Relaxed structures from a DFT study of these cases:
- an As vacancy with added 2 H near the interface of Al2O3 on Ga-terminated GaAs(001)
- an As vacancy near the interface of Al2O3 on Ga-terminated GaAs(001)

They can include metastable forms and reference structures, such as a clean host or a free molecule. Learned potentials proposed many of the starting structures, and made any amorphous part.

A periodic cell (Al56As47Ga56H4O95, net moment 1 μB), relaxed in r2SCAN:
258
Lattice="11.3358 0 0 0 11.3358 0 -0.0466 0.1965 31.2178" pbc="T T T"
Ga 8.647 8.694 0.172
Ga 2.55 8.816 0.239
Ga 8.146 2.738 0.267
O 1.713 4.083 0.271
Ga 5.775 5.499 0.338
Ga 0.112 11.25 0.317
Ga 5.253 0.467 0.5
Ga 2.851 2.9 0.993
As 9.803 4.282 1.381
As 1.249 7.142 1.473
As 7.057 7.256 1.486
As 4.092 10.045 1.7
As 9.887 10.05 1.74
As 1.33 1.32 1.911
As 6.957 1.448 1.877
As 4.36 4.432 1.963
Ga 8.456 5.729 2.913
Ga 11.216 2.957 2.979
Ga 2.687 5.837 3.033
Ga 11.294 8.526 3.048
Ga 5.606 8.598 2.992
Ga 8.447 0.034 3.192
Ga 5.7 2.957 3.33
Ga 2.782 11.336 3.292
As 1.329 4.335 4.434
As 9.853 7.111 4.434
As 4.169 7.215 4.445
As 9.85 1.549 4.492
As 7.002 9.943 4.515
As 4.206 1.494 4.603
As 7.139 4.42 4.561
As 1.327 9.909 4.576
Ga 11.265 0.088 5.894
Ga 2.743 2.937 5.92
Ga 11.279 5.736 5.886
Ga 5.599 5.796 5.877
Ga 8.451 8.524 5.892
Ga 5.636 0.061 5.964
Ga 8.486 2.937 5.958
Ga 2.801 8.562 5.958
As 1.348 1.487 7.327
As 7.058 1.502 7.339
As 4.202 4.356 7.295
As 1.376 7.135 7.326
As 7.02 7.16 7.337
As 9.866 9.979 7.293
As 9.9 4.333 7.352
As 4.212 9.985 7.358
Ga 2.782 0.068 8.739
Ga 8.481 0.066 8.726
Ga 5.61 2.926 8.718
Ga 2.806 5.749 8.746
Ga 8.446 5.73 8.734
Ga 11.311 8.586 8.722
Ga 11.287 2.901 8.76
Ga 5.635 8.586 8.775
As 4.203 1.494 10.12
As 1.396 4.316 10.13
As 9.894 7.147 10.109
As 7.083 10.004 10.149
As 9.879 1.469 10.171
As 7.035 4.316 10.154
As 4.203 7.176 10.184
As 1.388 9.986 10.177
Ga 5.649 0.1 11.52
Ga 2.772 2.881 11.538
Ga -0.017 5.739 11.521
Ga 8.521 8.568 11.531
Ga -0.004 0.089 11.595
Ga 8.427 2.868 11.574
Ga 5.637 5.759 11.571
Ga 2.805 8.585 11.645
As 4.176 4.305 12.907
As 9.935 4.27 12.902
As 7.09 7.198 12.94
As 1.395 1.513 13.034
As 7.001 1.481 13.018
As 1.342 7.115 13.023
As 4.294 10.044 12.974
As 9.928 9.974 12.971
Ga 8.547 5.729 14.218
Ga 2.942 0.166 14.392
Ga 5.516 2.926 14.381
Ga 2.745 5.609 14.376
Ga 0.044 8.659 14.447
Ga 5.827 8.739 14.428
Ga 8.344 11.223 14.354
Ga 11.245 2.896 14.459
H 7.231 10.027 14.819
As 7.078 4.382 15.556
As 4.269 7.074 15.561
As 9.824 1.329 15.783
As 9.886 7.075 15.797
As 1.688 9.954 15.762
As 4.142 1.638 15.983
As 1.324 4.307 15.951
Ga 8.24 2.805 16.907
H 6.621 10.498 16.918
Ga 0.25 0.111 16.987
Ga 5.66 5.73 16.984
Ga 2.978 8.22 17.199
Ga 5.755 0.376 17.316
Ga 0.21 6.042 17.368
Ga 2.375 2.734 17.584
Ga 8.398 7.389 17.624
O 6.922 1.822 17.913
O 1.226 7.638 17.864
H 4.951 4.742 17.955
O 6.614 7.119 17.956
O 1.269 1.264 18.183
O 8.685 3.717 18.436
O 11.217 10.375 18.456
O 4.241 8.43 18.579
O 4.581 11.272 18.736
O 11.259 5.074 18.918
O 2.8 3.873 19.017
O 9.49 7.562 19.015
Al 0.704 8.898 19.022
Al 7.463 2.438 19.518
O 2.097 9.986 19.486
Al 5.746 7.628 19.558
Al 1.013 11.454 19.617
Al 9.977 3.9 19.679
Al 3.867 9.754 19.759
O 6.321 3.79 20.091
Al 4.325 4.037 20.118
Al 1.334 4.744 20.135
Al 5.122 0.762 20.156
O 4.821 6.04 20.182
O 6.841 0.738 20.309
O 9.046 2.339 20.335
O 1.799 6.607 20.322
O 0.268 3.163 20.354
O 6.025 9.316 20.415
O 7.234 6.912 20.459
Al 8.835 7.614 20.631
O 0.035 8.602 20.649
O 4.307 2.228 20.755
Al 7.17 5.196 20.834
O 10.825 11.326 20.766
O 8.988 4.933 20.88
O 1.787 0.968 21.046
Al 3.398 6.677 21.051
O 3.812 8.416 21.11
O 8.712 9.336 21.072
Al 7.297 10.473 21.179
O 4.189 10.988 21.227
O 3.007 4.654 21.297
Al 9.667 1.154 21.372
Al 0.49 7.047 21.471
Al 10.376 9.799 21.545
Al 0.829 2.276 21.725
O 0.258 5.251 21.692
Al 3.322 1.193 21.867
O 9.87 7.125 22.089
O 8.505 0.231 22.214
Al 4.954 9.293 22.22
Al 9.939 5.239 22.429
O 6.692 5.198 22.546
O 10.7 1.863 22.645
O 6.423 10.318 22.83
O 2.103 2.77 22.873
O 3.485 6.558 22.925
O 5.969 7.873 23.031
Al 2.906 4.507 23.067
O 0.995 7.646 23.076
O 6.62 2.107 23.265
O 8.964 3.849 23.333
Al 5.33 6.191 23.341
O 10.709 9.703 23.298
O 3.931 0.852 23.491
Al 7.175 3.788 23.523
O 4.56 4.377 23.639
O 3.658 9.401 23.59
Al 7.603 0.335 23.748
Al 2.589 7.918 23.829
Al 10.592 7.607 23.857
Al 9.787 2.459 24.039
O 10.579 5.808 24.059
Al 7.072 8.862 24.077
O 1.439 0.688 24.297
Al 5.289 1.618 24.29
Al 0.323 10.664 24.463
Al 3.025 10.886 24.475
O 1.96 4.463 24.602
O 8.191 10.181 24.565
Al 1.491 2.573 24.651
O 8.728 7.803 24.688
O 8.704 1.381 24.844
O 11.108 3.075 24.996
O 1.705 9.68 25.025
O 5.249 6.283 25.093
O 6.368 0.488 25.213
O 6.764 4.204 25.17
Al 4.955 4.451 25.422
Al 10.841 4.799 25.432
O 4.635 2.643 25.536
O 2.286 7.188 25.512
Al 9.419 9.382 25.515
O 10.963 8.168 25.593
O 6.06 8.951 25.622
O 10.555 10.774 25.823
O 3.934 11.38 25.958
Al 2.203 5.469 26.063
Al 1.278 8.466 26.257
Al 7.747 1.143 26.425
O 1.992 2.303 26.4
O 9.351 5.12 26.35
Al 5.814 7.332 26.351
Al 5.603 10.517 26.38
Al 8.922 7.09 26.513
Al 3.665 1.718 26.622
Al 7.563 4.563 26.721
O 3.716 4.859 26.671
O 0.582 5.236 26.78
O 7.298 6.496 26.823
O 7.89 2.776 27.045
O 8.82 8.904 27.108
O 4.579 7.225 27.599
Al 10.505 11.084 27.553
O 6.647 11.483 27.615
O 9.04 0.677 27.806
Al 0.829 2.292 27.799
O 6.018 4.516 27.814
O 2.054 9.015 27.77
O 4.796 9.829 27.861
O 0.667 0.546 28.027
O 10.642 3.153 28.009
O 9.903 6.912 28.009
Al 10.365 5.171 28.12
O 4.322 1.671 28.232
Al 4.48 5.532 28.282
Al 8.981 2.646 28.436
Al 3.712 8.529 28.401
O 10.974 9.689 28.501
O 8.599 4.504 28.765
Al 9.618 8.544 28.772
Al 4.798 11.304 28.787
Al 1.39 10.348 28.924
O 1.831 2.831 29.143
O 3.003 5.38 29.136
Al 7.664 11.446 29.222
Al 6.923 4.85 29.303
O 2.989 11.287 29.306
Al 3.111 1.714 29.552
O 0.072 5.34 29.598
O 5.66 6.03 29.743
O 8.399 9.835 29.719
Al 1.684 4.571 29.813
O 8.256 1.837 29.883
O 3.496 8.47 30.08
O 5.986 11.439 30.09
H 10.757 0.957 30.401
O 9.765 7.724 30.477
O 1.141 10.126 30.705
O 6.877 4.213 30.936
O 3.931 1.969 31.064
Ga 10.835 6.261 31.15

A periodic cell (Al56As47Ga56H4O95, net moment 1 μB), relaxed in r2SCAN:
258
Lattice="11.3358 0 0 0 11.3358 0 -0.0466 0.1965 31.2178" pbc="T T T"
Ga 8.638 8.695 0.164
Ga 2.553 8.818 0.238
Ga 8.137 2.741 0.264
O 1.703 4.085 0.259
Ga 5.766 5.503 0.323
Ga 0.106 11.252 0.311
Ga 5.244 0.469 0.495
Ga 2.836 2.902 0.988
As 9.787 4.291 1.383
As 1.233 7.152 1.473
As 7.034 7.266 1.483
As 4.075 10.056 1.706
As 9.868 10.059 1.736
As 1.307 1.331 1.912
As 6.937 1.461 1.878
As 4.341 4.444 1.953
Ga 8.43 5.741 2.912
Ga 11.191 2.965 2.985
Ga 2.664 5.843 3.032
Ga 11.267 8.534 3.047
Ga 5.581 8.604 2.998
Ga 8.424 0.044 3.191
Ga 5.672 2.969 3.328
Ga 2.754 11.346 3.294
As 1.297 4.349 4.44
As 9.818 7.127 4.438
As 9.817 1.563 4.501
As 4.133 7.227 4.456
As 6.971 9.96 4.519
As 4.171 1.511 4.606
As 7.105 4.436 4.564
As 1.291 9.923 4.579
Ga 11.228 0.1 5.905
Ga 2.701 2.949 5.928
Ga 11.236 5.747 5.892
Ga 5.558 5.805 5.886
Ga 8.411 8.54 5.897
Ga 5.597 0.077 5.968
Ga 8.444 2.955 5.966
Ga 2.754 8.575 5.968
As 1.301 1.505 7.343
As 7.008 1.526 7.349
As 4.152 4.37 7.309
As 1.316 7.153 7.341
As 6.973 7.179 7.345
As 9.815 10 7.306
As 9.851 4.353 7.368
As 4.163 10.008 7.364
Ga 8.431 0.096 8.739
Ga 5.552 2.937 8.737
Ga 11.238 8.597 8.741
Ga 2.735 0.089 8.756
Ga 11.229 2.913 8.779
Ga 2.743 5.761 8.754
Ga 8.394 5.756 8.751
Ga 5.576 8.602 8.776
As 1.328 4.336 10.146
As 4.147 1.511 10.159
As 9.813 1.493 10.203
As 6.977 4.338 10.167
As 4.134 7.202 10.185
As 9.813 7.178 10.154
As 1.313 10.014 10.179
As 7.015 10.03 10.15
Ga 11.256 5.761 11.545
Ga 5.62 0.122 11.55
Ga 11.251 0.096 11.63
Ga 2.705 2.912 11.564
Ga 8.353 2.89 11.613
Ga 5.556 5.766 11.562
Ga 2.691 8.59 11.633
Ga 8.441 8.641 11.566
As 9.85 4.319 12.926
As 4.097 4.356 12.932
As 1.327 1.532 13.044
As 1.279 7.13 13.048
As 7.008 7.216 12.966
As 9.856 9.985 13.032
As 4.169 10.094 12.977
As 6.933 1.498 13.072
Ga 5.212 8.296 14.195
Ga 8.476 5.764 14.292
Ga 5.425 2.966 14.391
Ga 11.201 2.952 14.449
Ga 2.7 5.668 14.442
Ga 2.823 0.192 14.471
Ga 11.252 8.587 14.502
Ga 8.297 11.264 14.461
As 6.968 4.423 15.568
As 9.788 1.428 15.786
As 1.536 9.966 15.78
As 9.755 7.111 15.867
As 3.974 7.157 15.895
As 4.026 1.715 15.996
As 1.265 4.322 15.962
H 6.516 10.776 16.322
Ga 8.193 2.875 16.894
Ga 0.147 0.16 16.996
Ga 5.654 5.821 17.039
Ga 5.735 0.465 17.198
Ga 0.099 6.005 17.335
Ga 2.295 2.736 17.608
Ga 8.271 8.073 17.567
Ga 2.617 8.632 17.694
H 7.994 9.592 17.653
O 6.923 1.826 17.899
O 0.928 7.67 17.915
H 4.981 4.789 18.016
O 6.664 7.151 17.954
O 1.219 1.231 18.193
O 8.692 3.688 18.453
O 11.148 10.354 18.452
O 4.285 8.391 18.626
O 4.763 11.239 18.685
O 11.245 5.066 18.921
Al 11.15 8.652 18.891
O 2.789 3.881 19.005
O 9.579 7.767 18.989
O 2.309 9.992 19.21
Al 7.514 2.444 19.505
Al 5.8 7.616 19.528
Al 1.086 11.284 19.564
Al 10.005 3.887 19.684
Al 4.019 9.754 19.78
Al 5.2 0.787 20.103
O 6.361 3.789 20.084
Al 4.359 4.042 20.083
Al 1.36 4.751 20.129
O 4.898 6.059 20.215
O 6.911 0.749 20.319
O 9.088 2.341 20.348
O 1.86 6.598 20.297
O 0.31 3.166 20.363
O 7.311 6.918 20.419
O 6.043 9.303 20.428
Al 8.883 7.622 20.639
O 4.337 2.228 20.693
O 0.052 8.643 20.665
Al 7.204 5.205 20.813
O 10.869 11.3 20.769
O 9.03 4.947 20.868
O 1.84 0.876 21.006
Al 3.45 6.698 21.04
O 8.735 9.337 21.09
O 3.811 8.448 21.158
Al 7.326 10.479 21.182
O 4.272 11.014 21.185
O 3.066 4.651 21.277
Al 9.712 1.139 21.358
Al 0.577 7.079 21.449
Al 10.387 9.817 21.604
Al 0.879 2.199 21.674
O 0.302 5.29 21.671
Al 3.376 1.176 21.821
O 9.899 7.135 22.092
O 8.564 0.214 22.224
Al 5.002 9.276 22.242
Al 9.988 5.252 22.413
O 6.741 5.203 22.533
O 10.751 1.837 22.634
O 2.144 2.738 22.823
O 6.462 10.318 22.833
O 3.531 6.552 22.916
Al 2.956 4.477 23.033
O 6.018 7.867 23.034
O 1.045 7.667 23.065
O 6.662 2.103 23.257
O 9.01 3.847 23.318
Al 5.371 6.181 23.326
O 10.733 9.693 23.341
O 3.97 0.846 23.463
Al 7.218 3.788 23.508
O 4.607 4.364 23.619
O 3.712 9.402 23.612
Al 7.643 0.333 23.748
Al 2.644 7.911 23.816
Al 10.641 7.608 23.852
Al 9.828 2.449 24.014
O 10.624 5.81 24.051
Al 7.117 8.854 24.087
O 1.476 0.686 24.289
Al 5.322 1.615 24.272
Al 0.364 10.667 24.486
Al 3.062 10.89 24.467
Al 1.524 2.567 24.619
O 2.011 4.438 24.567
O 8.225 10.181 24.573
O 8.759 7.8 24.693
O 8.74 1.385 24.84
O 11.142 3.072 24.978
O 1.746 9.689 25.036
O 5.277 6.277 25.082
O 6.402 0.489 25.208
O 6.798 4.204 25.156
Al 4.986 4.446 25.406
Al 10.855 4.79 25.421
O 4.667 2.639 25.521
O 2.319 7.179 25.494
Al 9.462 9.38 25.511
O 11.002 8.166 25.592
O 6.091 8.949 25.623
O 10.586 10.777 25.835
O 3.967 11.388 25.95
Al 2.229 5.454 26.029
Al 1.319 8.458 26.247
O 9.372 5.119 26.345
Al 5.832 7.328 26.344
Al 7.771 1.146 26.419
O 2.015 2.302 26.383
Al 5.628 10.517 26.375
Al 8.941 7.093 26.508
Al 3.69 1.726 26.61
Al 7.583 4.562 26.712
O 3.739 4.853 26.655
O 0.612 5.223 26.756
O 7.318 6.497 26.82
O 7.907 2.776 27.043
O 8.85 8.907 27.104
O 4.592 7.225 27.589
Al 10.52 11.086 27.563
O 6.659 11.489 27.615
O 9.055 0.681 27.81
Al 0.847 2.296 27.778
O 6.036 4.518 27.804
O 2.071 9.009 27.771
O 4.814 9.829 27.856
O 0.685 0.551 28.025
O 10.657 3.155 27.999
O 9.923 6.911 28.004
Al 10.379 5.168 28.11
O 4.335 1.677 28.226
Al 4.494 5.529 28.265
Al 8.996 2.647 28.436
Al 3.731 8.529 28.402
O 10.989 9.695 28.516
O 8.615 4.506 28.765
Al 9.635 8.544 28.768
Al 4.814 11.309 28.775
Al 1.406 10.35 28.921
O 1.841 2.834 29.129
O 3.026 5.37 29.135
Al 7.673 11.451 29.221
Al 6.937 4.857 29.294
O 3.006 11.287 29.297
Al 3.119 1.716 29.54
O 0.083 5.345 29.588
O 5.674 6.04 29.729
O 8.402 9.838 29.715
Al 1.695 4.572 29.801
O 8.263 1.842 29.884
O 3.504 8.469 30.082
O 5.99 11.446 30.091
H 10.752 0.953 30.392
O 9.76 7.722 30.475
O 1.153 10.139 30.706
O 6.873 4.218 30.927
O 3.919 1.97 31.064
Ga 10.835 6.258 31.142

A periodic cell (Al56As47Ga56H4O95, charge -1), relaxed in r2SCAN:
258
Lattice="11.3358 0 0 0 11.3358 0 -0.0466 0.1965 31.2178" pbc="T T T"
O 1.713 4.095 0.246
Ga 8.64 8.713 0.158
Ga 2.569 8.841 0.225
Ga 8.147 2.75 0.271
Ga 5.775 5.522 0.341
Ga 0.112 11.27 0.315
Ga 5.246 0.482 0.466
Ga 2.842 2.907 0.969
As 9.79 4.309 1.395
As 1.239 7.176 1.476
As 7.034 7.288 1.505
As 4.076 10.078 1.708
As 9.861 10.077 1.742
As 1.305 1.352 1.919
As 6.927 1.47 1.876
As 4.332 4.453 1.957
Ga 8.421 5.75 2.931
Ga 11.181 2.977 3.006
Ga 2.653 5.851 3.045
Ga 5.566 8.621 3.021
Ga 11.254 8.545 3.056
Ga 8.403 0.054 3.205
Ga 2.74 0.021 3.303
Ga 5.656 2.973 3.336
As 9.79 1.577 4.522
As 1.276 4.367 4.466
As 9.801 7.141 4.458
As 4.106 7.241 4.479
As 6.942 9.982 4.548
As 4.149 1.522 4.624
As 7.081 4.444 4.581
As 1.269 9.938 4.594
Ga 11.192 0.103 5.931
Ga 5.528 5.808 5.913
Ga 11.205 5.759 5.928
Ga 8.376 8.547 5.921
Ga 5.554 0.092 6.012
Ga 2.675 2.955 5.953
Ga 8.408 2.961 6
Ga 2.712 8.582 6
As 4.113 4.38 7.342
As 9.767 10.009 7.334
As 1.266 1.511 7.364
As 6.956 1.548 7.398
As 9.806 4.37 7.405
As 1.267 7.172 7.387
As 6.935 7.187 7.372
As 4.114 10.012 7.406
Ga 2.671 0.087 8.806
Ga 8.364 0.089 8.777
Ga 11.188 2.916 8.803
Ga 5.501 2.965 8.811
Ga 2.703 5.771 8.793
Ga 8.343 5.769 8.806
Ga 5.526 8.595 8.82
Ga 11.162 8.604 8.799
As 4.092 1.504 10.205
As 9.751 1.501 10.21
As 1.273 4.349 10.172
As 6.905 4.401 10.249
As 4.09 7.195 10.238
As 9.726 7.199 10.236
As 1.233 10.013 10.232
As 6.96 10.013 10.201
Ga 5.534 0.073 11.609
Ga 2.642 2.919 11.593
Ga 8.307 2.919 11.612
Ga 11.189 5.761 11.588
Ga 11.14 0.087 11.669
Ga 5.515 5.85 11.729
Ga 2.64 8.583 11.669
Ga 8.304 8.608 11.706
As 6.917 1.492 13.038
As 1.185 1.574 13.036
As 4.064 4.311 12.985
As 9.759 4.342 12.97
As 4.074 10.044 13.016
As 1.228 7.115 13.076
As 9.755 9.989 13.12
As 6.826 7.359 13.235
Ga 8.374 5.799 14.328
Ga 2.682 0.203 14.37
Ga 5.408 2.868 14.416
Ga 11.091 2.957 14.508
Ga 2.637 5.612 14.454
Ga 11.206 8.572 14.548
Ga 8.305 11.411 14.502
Ga 5.161 8.697 14.805
H 7.264 10.692 15.465
As 6.913 4.368 15.596
As 1.527 9.933 15.772
As 9.741 1.451 15.918
As 9.761 7.035 15.903
As 4.065 1.49 15.961
As 1.26 4.226 15.965
As 3.85 6.99 15.989
Ga 5.189 10.604 16.559
Ga 0.167 0.123 17.023
Ga 8.064 2.865 17.027
Ga 5.606 5.723 17.116
Ga 0.129 5.927 17.359
Ga 2.355 2.659 17.614
Ga 8.25 7.991 17.569
H 7.864 9.499 17.553
Ga 2.644 8.461 17.732
O 0.909 7.614 17.933
O 6.7 7 17.991
O 6.745 2.007 18.142
H 5.083 4.56 18.095
O 1.284 1.172 18.196
O 4.973 10.924 18.396
O 8.764 3.652 18.527
O 4.384 8.286 18.544
O 11.213 10.329 18.496
O 2.812 3.877 18.949
Al 11.151 8.623 18.889
O -0.025 5.018 18.958
O 9.568 7.784 18.995
Al 5.656 0.993 19.165
O 2.44 9.929 19.165
Al 5.862 7.539 19.567
Al 1.226 11.23 19.568
Al 7.649 2.505 19.663
Al 10.116 3.848 19.743
Al 4.208 9.678 19.671
Al 4.484 4.011 19.947
Al 1.458 4.681 20.135
O 4.974 5.95 20.148
O 7.032 0.691 20.225
O 4.527 2.053 20.162
O 6.494 3.782 20.262
O 1.949 6.538 20.285
O 6.226 9.226 20.311
O 9.237 2.327 20.422
O 0.43 3.112 20.411
O 7.382 6.882 20.469
O 0.122 8.6 20.648
Al 8.921 7.648 20.668
O 11.045 11.281 20.832
O 9.133 4.916 20.914
Al 7.326 5.197 20.909
O 2.059 0.874 20.96
Al 3.548 6.585 21.005
O 4.034 8.286 21.042
O 8.829 9.362 21.103
Al 7.366 10.483 21.114
O 4.428 10.757 21.08
O 3.189 4.553 21.238
Al 3.775 0.968 21.419
Al 9.85 1.103 21.405
Al 0.668 7.046 21.433
Al 10.487 9.787 21.607
Al 1.046 2.126 21.714
O 0.39 5.277 21.69
O 9.957 7.134 22.101
O 8.629 0.238 22.217
Al 5.056 9.279 22.151
Al 10.08 5.253 22.439
O 6.852 5.25 22.617
O 10.867 1.798 22.684
O 6.536 10.301 22.792
O 2.091 2.877 22.896
O 3.56 6.523 22.887
Al 2.99 4.489 23.024
O 1.101 7.673 23.045
O 6.058 7.872 23.025
O 4.063 0.881 23.219
O 6.729 2.136 23.234
Al 5.424 6.19 23.327
O 9.089 3.853 23.356
O 10.79 9.696 23.353
Al 7.296 3.802 23.547
O 3.737 9.403 23.498
O 4.663 4.389 23.591
Al 7.696 0.356 23.719
Al 10.702 7.626 23.845
Al 2.701 7.911 23.784
Al 9.908 2.447 24.023
Al 7.149 8.894 24.045
O 10.693 5.832 24.071
O 1.554 0.718 24.248
Al 5.336 1.638 24.173
Al 3.114 10.942 24.29
Al 0.431 10.707 24.469
Al 1.564 2.637 24.617
O 2.083 4.508 24.615
O 8.262 10.209 24.574
O 8.819 7.824 24.688
O 8.785 1.408 24.843
O 11.185 3.097 25.022
O 1.817 9.717 24.973
O 5.289 6.293 25.08
O 6.43 0.529 25.162
O 6.813 4.204 25.185
O 4.648 2.648 25.432
Al 4.994 4.457 25.377
Al 10.904 4.816 25.444
O 2.389 7.219 25.492
Al 9.518 9.407 25.482
O 11.065 8.195 25.586
O 6.118 8.974 25.591
O 10.651 10.806 25.823
O 4.008 11.418 25.8
Al 2.283 5.502 26.06
Al 1.383 8.512 26.202
Al 5.859 7.357 26.322
Al 5.644 10.553 26.303
Al 7.793 1.179 26.393
O 2.038 2.313 26.375
O 9.407 5.143 26.36
Al 3.705 1.719 26.535
Al 8.973 7.127 26.495
Al 7.606 4.59 26.724
O 3.794 4.871 26.68
O 0.655 5.26 26.786
O 7.347 6.529 26.804
O 7.937 2.801 27.054
O 8.903 8.948 27.087
O 6.67 0.178 27.584
O 4.636 7.26 27.594
Al 10.543 11.105 27.552
O 9.071 0.692 27.809
Al 0.87 2.326 27.762
O 6.085 4.549 27.842
O 2.089 9.053 27.75
O 4.803 9.878 27.784
O 0.699 0.584 28.031
O 10.683 3.18 28.01
O 9.936 6.941 28.008
Al 10.406 5.202 28.115
O 4.351 1.685 28.157
Al 4.542 5.561 28.275
Al 9.023 2.673 28.443
Al 3.749 8.57 28.371
O 11.008 9.732 28.535
Al 4.849 11.338 28.726
O 8.655 4.532 28.795
Al 9.659 8.574 28.761
Al 1.428 10.385 28.915
O 1.875 2.872 29.105
O 3.073 5.406 29.154
Al 7.697 11.471 29.191
Al 6.981 4.895 29.322
O 3.036 11.317 29.277
Al 3.152 1.746 29.491
O 0.113 5.384 29.593
O 8.408 9.852 29.706
Al 1.726 4.604 29.79
O 5.717 6.083 29.752
O 8.281 1.861 29.885
O 3.519 8.519 30.056
O 6.004 11.468 30.062
H 10.752 0.972 30.402
O 9.771 7.744 30.479
O 1.179 10.177 30.707
O 6.889 4.239 30.949
O 3.933 1.994 31.032
Ga 10.848 6.279 31.145
